DFT results

Calculations on zirconium tungsten carbide (ZrWC2) (space group P-6m2, no. 187) with PET-OMat-S (machine-learned potential) yield a formation energy of -0.44 eV/atom. With GGA-PBE, we obtain for the Ru-Cu-Ti compound RuCuTi2 (space group P4/mmm, no. 123) (remark: doubtful: it includes the strain energy of another functional's geometry) a formation energy of -0.38 eV/atom. With PBEsol+D3(BJ), we obtain for Al3NP2 (space group P3m1, no. 156) (remark: doubtful: it includes the strain energy of another functional's geometry) a formation energy of -0.55 eV/atom. With DFT-LDA, we obtain for Al4As3Sb (space group P3m1) (remark: doubtful: it includes the strain energy of another functional's geometry) a formation energy of -0.36 eV/atom.